Relaxed structures from a DFT study of these cases:
- a Si dangling bond (backed by three Si) with added F near the interface of HfO2/SiO2 on Si(001)
- a Si dangling bond (backed by three Si) near the interface of HfO2/SiO2 on Si(001)

They can include metastable forms and reference structures, such as a clean host or a free molecule. Learned potentials proposed many of the starting structures, and made any amorphous part.

A periodic cell (FH3Hf33O130Si122, charge -2), relaxed in r2SCAN:
289
Lattice="10.8885 0 0 0 10.8885 0 1.0762 -0.3654 37.9438" pbc="T T T"
O 2.862 2.733 0.105
O 8.329 8.111 0.16
Si 4.04 3.858 0.289
Si 9.468 9.271 0.267
Si 1.605 1.738 0.421
Si 2.015 7.058 0.383
Si 4.114 9.389 0.432
Si 7.211 6.978 0.502
Si 7.518 1.803 0.583
Si 9.185 3.576 0.618
Si 0.25 8.153 1.544
Si 2.834 0.057 1.617
Si 8.494 0.021 1.716
Si 5.679 2.789 1.655
Si 3.037 5.467 1.721
Si 5.645 8.198 1.75
Si 8.313 5.39 1.799
Si 0.114 2.765 1.854
Si 4.277 1.387 2.982
Si 9.79 6.8 3.002
Si 1.535 9.538 3.003
Si 1.569 4.162 3.076
Si 4.348 6.81 3.135
Si 7.046 9.577 3.056
Si 9.794 1.296 3.199
Si 6.927 4.113 3.164
Si 5.637 0.034 4.381
Si 2.935 2.745 4.375
Si 8.353 2.711 4.424
Si 0.221 5.496 4.438
Si 2.917 8.196 4.378
Si 8.415 8.17 4.369
Si 5.648 5.476 4.535
Si 0.267 10.84 4.493
Si 1.616 1.377 5.789
Si 6.992 1.372 5.778
Si 4.258 4.085 5.803
Si 9.735 4.093 5.768
Si 7.066 6.843 5.805
Si 1.577 6.852 5.78
Si 4.289 9.548 5.759
Si 9.746 9.5 5.797
Si 2.961 0.022 7.15
Si 8.37 0.003 7.098
Si 0.218 2.734 7.115
Si 5.646 2.735 7.126
Si 2.917 5.477 7.122
Si 8.4 5.452 7.149
Si 5.666 8.198 7.123
Si 0.213 8.162 7.155
Si 4.322 1.386 8.515
Si 9.723 1.368 8.463
Si 1.565 4.121 8.479
Si 7.004 4.091 8.489
Si 4.299 6.818 8.48
Si 9.747 6.811 8.527
Si 1.578 9.532 8.492
Si 7.034 9.553 8.49
Si 5.699 0.027 9.849
Si 11.062 -0.014 9.805
Si 8.355 2.715 9.829
Si 2.96 2.791 9.812
Si 5.653 5.457 9.841
Si 2.961 8.185 9.838
Si 11.101 5.446 9.864
Si 8.372 8.184 9.854
Si 1.568 1.386 11.054
Si 4.322 4.111 11.248
Si 9.688 4.09 11.179
Si 1.591 6.825 11.199
Si 6.997 6.823 11.209
Si 4.364 9.536 11.184
Si 9.71 9.544 11.243
Si 7.036 1.364 11.266
Si 2.974 0.085 12.371
Si 11.065 2.659 12.399
Si 8.346 5.464 12.543
Si 11.11 8.18 12.549
Si 5.684 2.74 12.621
Si 2.97 5.515 12.578
Si 5.678 8.191 12.613
Si 8.341 -0.035 12.668
Si 1.531 4.042 13.683
Si 1.671 9.61 13.72
Si 4.284 1.326 13.893
Si 9.796 1.331 13.902
Si 9.736 6.817 13.906
Si 7.021 4.126 14
Si 4.253 6.921 14.025
Si 7.017 9.488 14.133
Si 2.626 2.521 15.032
Si 10.939 5.183 15.038
Si 0.566 0.19 15.135
Si 8.737 2.977 15.153
Si 3.277 8.77 15.184
Si 5.085 10.395 15.173
Si 5.857 5.769 15.278
Si 8.247 7.845 15.43
O 1.577 1.394 15.598
O 9.849 4.09 15.673
O 7.063 6.769 15.754
H 0.839 5.809 16.126
O 3.059 3.333 16.382
O 8.179 2.201 16.49
O 11.204 10.261 16.55
F 5.368 -0.032 16.701
O 5.129 5.403 16.701
O 2.498 8.661 16.672
O 8.914 8.098 16.933
Si 1.292 9.372 17.51
Si 2.596 3.385 17.925
O 6.477 3.545 17.907
Si 7.865 2.716 17.984
O 10.038 5.922 17.986
O 1.072 3.982 18.067
Si 5.315 4.65 18.102
Si 9.793 7.515 18.168
O 11.229 8.259 18.212
O 9.226 3.477 18.49
O 2.682 1.908 18.557
O 3.826 4.218 18.617
Si 10.503 4.498 18.623
O 1.961 10.266 18.691
O 7.479 1.503 18.957
O 5.938 5.576 19.286
Si 2.077 0.77 19.509
O 9.017 7.749 19.614
O 0.577 1.293 19.89
O 6.682 10.074 19.976
Si 7.547 0.549 20.239
O 10.722 4.741 20.203
O 9.142 0.253 20.438
Si 6.382 5.187 20.794
O 2.938 0.601 20.867
Si 10.399 1.04 21.048
O 7.827 4.535 21.078
Si 9.2 7.992 21.208
Hf 6.001 8.802 21.291
O 5.282 4.157 21.436
O 6.376 6.658 21.505
O 7.093 1.215 21.634
O 10.364 8.955 21.593
O 3.255 5.762 21.671
Hf 9.721 4.471 21.811
O 10.034 2.422 21.895
O 4.146 8.237 21.875
O 7.856 8.565 22.037
O 9.324 6.582 22.067
O 2.844 3.154 22.169
Si 3.89 4.369 22.196
O 1.549 7.7 22.152
O 11.049 0.287 22.333
Si 3.015 7.193 22.37
O 5.42 10.266 22.562
Hf 3.149 1.046 22.784
O 11.287 4.818 23.141
Hf 0.694 9.242 23.121
Hf 7.579 6.639 23.32
O 2.587 9.964 23.275
Hf 6.594 0.853 23.521
O 4.921 1.961 23.554
O 1.584 1.822 23.735
O 6.463 5.015 23.822
O 3.844 4.597 23.857
O 8.854 4.875 23.948
Hf 10.433 1.549 23.951
O 8.41 1.995 24
O 3.346 7.214 24.044
O 5.88 7.62 24.036
Hf 4.44 9.208 24.119
Hf 1.843 3.832 24.174
Hf 10.425 6.041 24.725
O 11.457 7.84 24.658
O 10.637 10.613 24.733
O 8.723 7.462 24.777
O 6.211 10.155 24.891
O 3.712 0.347 25.042
Hf 7.494 3.613 25.009
Hf 5.037 5.937 24.987
O 10.991 3.082 25.257
O 6.575 1.686 25.534
O 1.374 5.493 25.46
Hf 4.523 2.211 25.682
O 2.699 3.03 25.913
O 5.582 4.028 25.944
Hf 2.15 7.329 26.011
O 3.712 8.778 26.024
O 6.693 6.293 26.323
O 3.752 6.035 26.51
O 8.593 9.79 26.517
O 9.789 6.013 26.603
Hf 6.788 -0.226 26.754
Hf 8.292 7.61 26.774
Hf 10.512 10.431 26.787
O 1.451 0.788 26.856
O 7.992 3.773 26.901
O 1.275 9.133 26.866
Hf 3.026 10.49 26.892
O 9.922 1.466 27.036
Hf 0.935 2.726 27.156
O 4.706 0.914 27.342
O 6.507 8.821 27.561
Hf 6.504 4.933 27.887
O 9.97 7.967 28.01
O 1.935 6.916 28.069
O 7.266 1.151 28.188
O 10.383 3.93 28.2
O 2.227 3.811 28.325
Hf 8.869 2.51 28.372
O 4.887 3.723 28.488
Hf 3.382 5.484 28.498
O 8.021 6.189 28.545
Hf 9.952 5.873 28.74
O 5.22 6.418 28.846
O 2.763 9.735 28.866
O 10.614 10.35 28.875
Hf 0.83 8.528 28.974
Hf 5.586 1.901 29.179
O 0.917 1.885 29.352
O 7.292 3.487 29.396
Hf 5.763 8.35 29.385
O 5.405 10.505 29.652
O 3.718 1.525 29.882
O 11.057 6.955 30.108
Hf 2.351 2.989 30.2
O 9.27 1.895 30.268
O 2.89 5.136 30.384
O 7.375 8.223 30.373
Hf 3.601 10.382 30.515
Hf 10.892 0.506 30.583
O 9.533 4.675 30.742
O 4.402 8.494 30.89
O 0.912 9.376 30.886
O 5.844 2.519 31.229
Hf 7.918 3.259 31.388
O 1.939 0.872 31.6
O 1.049 3.699 31.658
Si 7.706 8.419 31.942
Si 10.569 4.514 31.963
O 3.5 3.398 32.065
O 7.066 4.944 32.073
Hf 11.16 7.883 32.143
O 9.167 7.856 32.197
O 9.874 0.112 32.276
O 2.389 7.227 32.256
O 7.46 9.966 32.317
Si 4.829 2.613 32.509
Hf 2.508 5.198 32.465
O 7.8 1.721 32.619
O 11.231 5.828 32.618
O 3.2 9.851 32.695
O 6.498 7.604 32.76
Si 8.403 0.265 32.927
O 4.254 1.127 32.867
O 4.721 5.96 32.941
Si 2.739 0.49 32.99
Hf 4.048 7.968 32.959
O 9.754 3.606 33.069
Si 6.371 5.95 33.096
O 5.436 3.323 33.844
O 11.18 8.736 33.928
O 1.917 0.792 34.309
O 2.438 5.219 34.422
O 8.256 0.085 34.547
O 7.18 5.845 34.507
Si 9.976 3.451 34.736
O 3.406 7.635 34.81
O 11.503 2.893 35.063
O 8.776 2.524 35.25
O 9.246 7.478 35.229
O 3.479 2.55 35.31
O 9.63 4.928 35.279
Si 1.951 1.964 35.449
Si 5.107 2.809 35.381
Si 2.436 6.47 35.449
Si 10.742 8.153 35.366
O 6.19 1.577 35.513
Si 8.476 6.073 35.483
Si 7.804 1.254 35.573
O 11.811 6.989 35.708
O 5.436 3.816 36.615
O 10.805 9.232 36.602
O 1.865 1.271 36.904
O 2.861 5.909 36.908
O 7.854 6.006 36.976
O 8.153 0.796 37.066
H 10.731 3.63 37.222
H 5.839 9.598 37.163
O 4.112 7.89 37.872

A periodic cell (FH3Hf33O130Si122, charge -1, net moment 1 μB), relaxed in r2SCAN:
289
Lattice="10.8885 0 0 0 10.8885 0 1.0762 -0.3654 37.9438" pbc="T T T"
O 2.86 2.735 0.109
O 8.325 8.114 0.163
Si 4.04 3.858 0.283
Si 9.468 9.272 0.259
Si 1.602 1.738 0.415
Si 2.012 7.056 0.376
Si 4.11 9.39 0.418
Si 7.209 6.978 0.493
Si 7.518 1.803 0.571
Si 9.187 3.58 0.605
Si 0.249 8.153 1.538
Si 2.833 0.056 1.609
Si 5.679 2.787 1.648
Si 8.492 0.023 1.71
Si 3.036 5.467 1.715
Si 5.642 8.2 1.74
Si 0.111 2.769 1.849
Si 8.314 5.391 1.792
Si 4.276 1.385 2.974
Si 9.79 6.801 2.995
Si 1.535 9.538 2.996
Si 7.042 9.578 3.047
Si 1.568 4.164 3.07
Si 4.349 6.81 3.127
Si 9.792 1.298 3.192
Si 6.93 4.112 3.156
Si 5.636 0.035 4.378
Si 2.934 2.745 4.372
Si 8.354 2.712 4.427
Si 0.22 5.497 4.435
Si 2.917 8.197 4.377
Si 8.412 8.172 4.365
Si 5.649 5.475 4.53
Si 0.264 10.842 4.489
Si 1.614 1.378 5.785
Si 6.989 1.372 5.777
Si 4.257 4.087 5.799
Si 9.736 4.096 5.767
Si 7.064 6.843 5.801
Si 1.575 6.853 5.778
Si 4.289 9.549 5.757
Si 9.743 9.503 5.793
Si 8.369 0.004 7.101
Si 0.218 2.735 7.118
Si 5.643 2.737 7.128
Si 2.916 5.478 7.124
Si 5.666 8.199 7.125
Si 2.958 0.024 7.15
Si 8.399 5.455 7.151
Si 0.211 8.165 7.155
Si 4.32 1.387 8.515
Si 9.722 1.369 8.466
Si 1.564 4.122 8.481
Si 7.003 4.093 8.49
Si 4.298 6.819 8.482
Si 9.746 6.814 8.529
Si 1.576 9.535 8.492
Si 7.032 9.555 8.492
Si 11.061 -0.012 9.811
Si 8.353 2.717 9.835
Si 2.959 2.792 9.818
Si 5.652 5.458 9.846
Si 2.957 8.187 9.842
Si 5.698 0.03 9.853
Si 11.1 5.449 9.868
Si 8.371 8.187 9.86
Si 1.567 1.389 11.059
Si 9.687 4.093 11.182
Si 1.588 6.827 11.203
Si 6.994 6.827 11.213
Si 4.361 9.54 11.186
Si 9.71 9.546 11.249
Si 7.033 1.366 11.27
Si 4.321 4.114 11.253
Si 2.973 0.089 12.38
Si 11.063 2.662 12.407
Si 5.682 2.741 12.63
Si 2.968 5.518 12.584
Si 8.345 5.469 12.551
Si 5.676 8.195 12.619
Si 11.109 8.182 12.556
Si 8.338 -0.032 12.675
Si 1.53 4.045 13.69
Si 1.669 9.612 13.727
Si 4.284 1.327 13.904
Si 9.793 1.334 13.909
Si 9.735 6.821 13.915
Si 7.02 4.129 14.006
Si 4.252 6.922 14.03
Si 7.014 9.492 14.14
Si 2.624 2.523 15.041
Si 10.939 5.187 15.048
Si 0.564 0.192 15.142
Si 8.735 2.98 15.162
Si 3.274 8.769 15.194
Si 5.085 10.398 15.19
Si 5.856 5.771 15.286
Si 8.244 7.849 15.44
O 1.575 1.395 15.605
O 9.848 4.093 15.677
O 7.061 6.772 15.759
H 0.84 5.814 16.135
O 3.057 3.34 16.388
O 8.177 2.205 16.497
O 11.2 10.259 16.553
F 5.365 -0.034 16.718
O 5.125 5.404 16.704
O 2.493 8.657 16.677
O 8.908 8.107 16.94
Si 1.287 9.37 17.514
Si 2.592 3.393 17.931
O 6.472 3.548 17.913
Si 7.862 2.722 17.991
O 10.031 5.928 17.987
O 1.068 3.989 18.069
Si 5.312 4.654 18.107
Si 9.788 7.52 18.174
O 11.225 8.261 18.22
O 9.222 3.484 18.497
O 2.676 1.914 18.558
O 3.823 4.223 18.624
Si 10.5 4.505 18.624
O 1.961 10.267 18.689
O 7.481 1.507 18.963
O 5.938 5.583 19.287
Si 2.068 0.772 19.503
O 9.011 7.756 19.62
O 0.566 1.292 19.882
O 6.675 10.083 19.985
Si 7.539 0.559 20.248
O 10.723 4.751 20.204
O 9.131 0.259 20.462
Si 6.381 5.195 20.794
O 2.928 0.601 20.862
Si 10.398 1.044 21.051
O 7.827 4.544 21.083
Si 9.198 8 21.213
Hf 6 8.807 21.296
O 5.281 4.163 21.435
O 6.374 6.666 21.506
O 7.073 1.23 21.638
O 10.359 8.965 21.6
O 3.253 5.771 21.662
Hf 9.721 4.477 21.808
O 10.037 2.428 21.899
O 4.148 8.245 21.891
O 7.853 8.572 22.045
O 9.325 6.59 22.071
O 2.843 3.158 22.165
Si 3.886 4.376 22.187
O 1.549 7.708 22.151
O 11.063 0.296 22.332
Si 3.013 7.197 22.37
O 5.402 10.282 22.569
Hf 3.14 1.047 22.769
O 11.29 4.825 23.141
Hf 0.694 9.248 23.123
Hf 7.58 6.64 23.319
O 2.588 9.969 23.284
Hf 6.577 0.862 23.521
O 4.896 1.963 23.572
O 1.593 1.827 23.736
O 3.84 4.609 23.847
O 6.468 5.015 23.819
Hf 10.437 1.554 23.949
O 8.858 4.875 23.948
O 8.409 1.991 24.003
O 3.344 7.216 24.046
O 5.88 7.621 24.04
Hf 4.442 9.203 24.117
Hf 1.844 3.84 24.169
Hf 10.426 6.044 24.725
O 11.46 7.841 24.659
O 10.634 10.616 24.729
O 8.724 7.46 24.78
O 6.221 10.158 24.885
Hf 7.504 3.616 25.008
Hf 5.039 5.932 24.982
O 3.717 0.345 25.059
O 10.997 3.082 25.256
O 6.577 1.683 25.536
O 1.376 5.492 25.462
Hf 4.538 2.206 25.71
O 2.716 3.023 25.897
O 5.586 4.02 25.93
Hf 2.155 7.327 26.006
O 3.715 8.782 26.024
O 6.696 6.284 26.324
O 3.757 6.031 26.505
O 8.603 9.78 26.516
O 9.787 6.007 26.602
Hf 6.82 -0.231 26.748
O 1.456 0.785 26.846
Hf 8.297 7.595 26.776
Hf 10.523 10.431 26.785
O 7.994 3.768 26.902
O 1.281 9.131 26.865
Hf 3.022 10.483 26.9
O 9.924 1.462 27.033
Hf 0.939 2.724 27.155
O 4.691 0.904 27.348
O 6.49 8.834 27.553
Hf 6.508 4.925 27.89
O 9.972 7.956 28.014
O 1.945 6.915 28.067
O 7.264 1.146 28.184
O 10.388 3.925 28.197
O 2.238 3.802 28.316
Hf 8.875 2.506 28.376
O 4.903 3.685 28.458
Hf 3.379 5.482 28.493
O 8.023 6.183 28.545
Hf 9.955 5.866 28.747
O 5.223 6.404 28.844
O 2.773 9.732 28.865
O 10.619 10.344 28.869
Hf 0.833 8.522 28.975
Hf 5.595 1.89 29.203
O 0.922 1.879 29.343
O 7.299 3.481 29.401
Hf 5.761 8.344 29.385
O 5.409 10.504 29.661
O 3.723 1.521 29.889
O 11.068 6.946 30.106
Hf 2.352 2.983 30.199
O 9.277 1.89 30.267
O 2.9 5.124 30.377
O 7.376 8.218 30.364
Hf 3.603 10.378 30.521
Hf 10.897 0.5 30.582
O 9.537 4.676 30.735
O 4.402 8.487 30.885
O 0.917 9.371 30.881
O 5.847 2.514 31.234
Hf 7.926 3.256 31.395
O 1.939 0.868 31.599
O 1.052 3.697 31.652
Si 7.709 8.412 31.934
Si 10.573 4.514 31.957
O 3.501 3.392 32.065
O 7.068 4.939 32.069
Hf 11.163 7.88 32.143
O 9.171 7.849 32.187
O 9.878 0.103 32.271
O 2.393 7.222 32.252
O 7.463 9.96 32.309
Si 4.828 2.608 32.512
Hf 2.512 5.194 32.464
O 7.804 1.713 32.616
O 11.234 5.825 32.617
O 3.2 9.846 32.693
O 6.499 7.599 32.751
Si 8.406 0.256 32.922
O 4.254 1.121 32.867
O 4.721 5.955 32.938
Si 2.738 0.485 32.99
Hf 4.051 7.963 32.96
O 9.752 3.604 33.058
Si 6.372 5.946 33.092
O 5.438 3.32 33.843
O 11.183 8.733 33.925
O 1.916 0.787 34.308
O 2.438 5.213 34.419
O 8.257 0.077 34.542
O 7.181 5.843 34.502
Si 9.975 3.448 34.727
O 3.408 7.628 34.809
O 11.502 2.891 35.054
O 8.776 2.52 35.241
O 9.248 7.475 35.226
O 3.48 2.546 35.309
O 9.631 4.925 35.27
Si 1.95 1.963 35.443
Si 5.107 2.804 35.378
Si 2.435 6.464 35.446
Si 10.743 8.15 35.362
O 6.191 1.572 35.511
Si 8.477 6.069 35.476
Si 7.805 1.25 35.564
O 11.812 6.986 35.708
O 5.437 3.813 36.612
O 10.805 9.23 36.598
O 1.861 1.274 36.901
O 2.861 5.901 36.905
O 7.857 6.002 36.97
O 8.157 0.793 37.057
H 5.835 9.597 37.149
H 10.736 3.631 37.211
O 4.107 7.889 37.868

A periodic cell (FH3Hf33O130Si122), relaxed in r2SCAN:
289
Lattice="10.8885 0 0 0 10.8885 0 1.0762 -0.3654 37.9438" pbc="T T T"
O 2.861 2.738 0.126
O 8.324 8.122 0.179
Si 9.469 9.276 0.242
Si 4.041 3.862 0.267
Si 1.598 1.741 0.4
Si 2.011 7.055 0.355
Si 4.11 9.395 0.398
Si 7.519 1.806 0.547
Si 7.207 6.979 0.477
Si 9.19 3.588 0.584
Si 0.25 8.155 1.522
Si 2.833 0.059 1.595
Si 5.683 2.789 1.633
Si 8.493 0.029 1.695
Si 3.038 5.471 1.701
Si 5.64 8.205 1.724
Si 0.109 2.774 1.836
Si 8.316 5.393 1.778
Si 4.279 1.387 2.957
Si 9.792 6.803 2.979
Si 1.537 9.539 2.98
Si 7.042 9.583 3.028
Si 6.935 4.112 3.14
Si 1.569 4.168 3.053
Si 4.35 6.813 3.111
Si 9.791 1.304 3.176
Si 5.637 0.037 4.367
Si 2.937 2.747 4.359
Si 8.357 2.715 4.424
Si 0.222 5.499 4.423
Si 2.919 8.198 4.37
Si 8.411 8.176 4.351
Si 0.265 -0.043 4.476
Si 5.653 5.476 4.517
Si 4.293 9.551 5.747
Si 1.615 1.38 5.772
Si 6.989 1.373 5.768
Si 4.259 4.09 5.786
Si 9.742 4.1 5.759
Si 7.066 6.845 5.788
Si 1.576 6.854 5.769
Si 9.742 9.507 5.78
Si 2.96 0.026 7.145
Si 8.369 0.005 7.101
Si 0.222 2.736 7.117
Si 5.644 2.74 7.126
Si 2.917 5.479 7.121
Si 8.401 5.458 7.149
Si 5.669 8.2 7.122
Si 0.212 8.168 7.151
Si 4.322 1.387 8.511
Si 9.725 1.369 8.464
Si 1.569 4.122 8.481
Si 7.007 4.094 8.488
Si 4.302 6.818 8.479
Si 9.751 6.815 8.527
Si 1.578 9.537 8.486
Si 7.035 9.554 8.492
Si 11.065 -0.013 9.82
Si 8.355 2.716 9.842
Si 2.963 2.791 9.827
Si 2.956 8.186 9.846
Si 5.701 0.033 9.858
Si 11.104 5.449 9.876
Si 5.656 5.46 9.854
Si 8.373 8.185 9.87
Si 1.569 1.388 11.068
Si 9.688 4.093 11.19
Si 1.59 6.827 11.21
Si 6.994 6.83 11.223
Si 4.357 9.545 11.187
Si 7.034 1.367 11.279
Si 4.325 4.115 11.262
Si 9.713 9.544 11.258
Si 2.971 0.088 12.399
Si 11.066 2.663 12.428
Si 5.686 2.741 12.648
Si 2.969 5.518 12.598
Si 8.343 5.469 12.575
Si 5.676 8.197 12.634
Si 11.113 8.179 12.573
Si 8.339 -0.031 12.689
Si 1.536 4.044 13.707
Si 1.673 9.607 13.746
Si 4.288 1.324 13.922
Si 9.794 1.33 13.925
Si 9.741 6.819 13.933
Si 7.02 4.125 14.03
Si 4.255 6.918 14.045
Si 7.018 9.493 14.158
Si 2.627 2.522 15.067
Si 10.947 5.186 15.074
Si 0.564 0.186 15.165
Si 8.736 2.97 15.19
Si 3.273 8.762 15.222
Si 5.092 10.399 15.224
Si 5.853 5.77 15.312
Si 8.249 7.847 15.463
O 1.575 1.392 15.61
O 9.852 4.088 15.678
O 7.063 6.771 15.765
H 0.851 5.813 16.155
O 3.052 3.346 16.401
O 8.185 2.188 16.514
O 11.202 10.25 16.566
F 5.366 -0.025 16.743
O 5.107 5.42 16.718
O 2.491 8.652 16.693
O 8.915 8.107 16.95
Si 1.286 9.366 17.542
O 6.475 3.561 17.873
Si 7.856 2.724 18.007
Si 2.589 3.392 17.952
O 10.03 5.922 17.981
O 1.065 3.987 18.074
Si 5.312 4.656 18.119
Si 9.787 7.511 18.195
O 11.225 8.252 18.232
O 9.22 3.483 18.497
O 2.677 1.907 18.558
O 3.825 4.22 18.633
Si 10.498 4.505 18.642
O 1.966 10.268 18.699
O 7.444 1.523 18.978
O 5.949 5.578 19.29
Si 2.073 0.774 19.521
O 9.003 7.746 19.625
O 0.571 1.295 19.888
O 6.672 10.082 19.985
O 10.722 4.76 20.212
Si 7.534 0.558 20.255
O 9.132 0.271 20.432
Si 6.386 5.197 20.805
O 2.937 0.599 20.87
Si 10.393 1.047 21.05
O 7.83 4.541 21.08
Si 9.197 8.002 21.22
Hf 5.998 8.813 21.309
O 5.283 4.165 21.435
O 6.381 6.671 21.505
O 10.367 8.965 21.579
O 7.083 1.22 21.65
O 3.253 5.769 21.659
Hf 9.719 4.478 21.823
O 10.032 2.431 21.895
O 4.146 8.243 21.878
O 9.323 6.592 22.075
O 1.548 7.707 22.146
O 7.857 8.581 22.05
O 2.848 3.155 22.165
Si 3.888 4.376 22.189
O 11.045 0.292 22.331
Si 3.012 7.196 22.365
O 5.391 10.29 22.573
Hf 3.148 1.046 22.784
O 11.292 4.826 23.141
Hf 0.692 9.245 23.118
Hf 7.581 6.648 23.327
O 2.583 9.967 23.282
Hf 6.578 0.86 23.534
O 4.902 1.97 23.58
O 1.589 1.824 23.731
O 3.839 4.612 23.847
O 6.469 5.02 23.815
O 8.859 4.876 23.945
Hf 10.434 1.551 23.953
O 8.408 1.994 24.004
O 3.345 7.218 24.041
O 5.879 7.627 24.034
Hf 4.436 9.205 24.12
Hf 1.844 3.839 24.169
Hf 10.428 6.044 24.728
O 11.46 7.839 24.654
O 10.633 10.612 24.728
O 8.728 7.463 24.782
O 6.218 10.157 24.888
Hf 7.502 3.618 25.007
Hf 5.039 5.935 24.979
O 3.715 0.347 25.052
O 10.997 3.084 25.253
O 6.579 1.682 25.543
O 1.377 5.491 25.462
Hf 4.54 2.21 25.716
O 2.715 3.021 25.895
O 5.586 4.022 25.925
Hf 2.154 7.327 26.004
O 3.713 8.783 26.023
O 6.697 6.283 26.319
O 3.757 6.033 26.502
O 8.6 9.779 26.517
O 9.787 6.004 26.603
Hf 6.817 -0.235 26.752
O 1.453 0.785 26.843
Hf 8.295 7.596 26.777
Hf 10.519 10.43 26.782
O 7.993 3.767 26.901
O 1.278 9.129 26.862
Hf 3.018 10.484 26.897
O 9.921 1.462 27.027
Hf 0.936 2.724 27.151
O 4.688 0.9 27.347
O 6.492 8.826 27.552
Hf 6.506 4.925 27.886
O 9.97 7.954 28.013
O 1.941 6.912 28.064
O 7.263 1.142 28.187
O 10.386 3.923 28.197
O 2.237 3.8 28.313
Hf 8.873 2.504 28.372
O 4.901 3.677 28.448
Hf 3.375 5.48 28.486
O 8.02 6.181 28.543
Hf 9.952 5.864 28.743
O 5.22 6.398 28.842
O 2.769 9.729 28.859
O 10.616 10.343 28.866
Hf 0.831 8.521 28.969
Hf 5.593 1.888 29.198
O 0.92 1.876 29.341
O 7.295 3.479 29.397
Hf 5.76 8.338 29.382
O 5.404 10.495 29.655
O 3.723 1.517 29.891
O 11.065 6.946 30.106
Hf 2.351 2.979 30.194
O 9.274 1.889 30.266
O 2.9 5.122 30.374
O 7.375 8.213 30.362
Hf 3.599 10.372 30.514
Hf 10.894 0.499 30.577
O 9.532 4.674 30.733
O 4.399 8.481 30.883
O 0.919 9.371 30.877
O 5.846 2.51 31.231
Hf 7.923 3.253 31.387
O 1.938 0.867 31.598
O 1.05 3.697 31.647
Si 7.706 8.412 31.931
Si 10.571 4.513 31.951
O 3.498 3.39 32.063
O 7.067 4.936 32.068
Hf 11.159 7.877 32.129
O 2.389 7.221 32.25
O 9.167 7.852 32.193
O 9.876 0.1 32.269
O 7.457 9.96 32.304
Si 4.826 2.606 32.505
Hf 2.509 5.193 32.452
O 7.804 1.716 32.62
O 11.23 5.824 32.615
O 6.496 7.598 32.749
O 3.202 9.845 32.692
Si 8.403 0.255 32.913
O 4.253 1.123 32.877
O 4.718 5.952 32.937
Hf 4.05 7.961 32.949
Si 2.738 0.483 32.986
O 9.754 3.602 33.056
Si 6.368 5.945 33.085
O 5.436 3.321 33.838
O 11.19 8.727 33.92
O 1.917 0.786 34.307
O 2.429 5.207 34.414
O 8.256 0.074 34.537
O 7.178 5.843 34.499
Si 9.974 3.448 34.717
O 3.407 7.627 34.807
O 11.499 2.891 35.059
O 8.778 2.52 35.246
O 9.25 7.475 35.231
O 3.479 2.547 35.319
O 9.631 4.922 35.272
Si 1.948 1.965 35.432
Si 5.107 2.804 35.365
Si 2.434 6.462 35.431
Si 10.747 8.146 35.35
Si 7.804 1.25 35.548
O 6.191 1.575 35.515
Si 8.477 6.068 35.462
O 11.815 6.989 35.723
O 5.435 3.813 36.606
O 10.801 9.233 36.589
O 1.857 1.277 36.898
O 2.865 5.895 36.895
O 8.154 0.789 37.048
O 7.858 6.002 36.964
H 5.836 9.602 37.132
H 10.754 3.65 37.201
O 4.105 7.894 37.865
